- LaAgAs2 in P4/nmm: GGA-PBEsol density 7.58 g/cm³, N(EF) 0.23 per eV per atom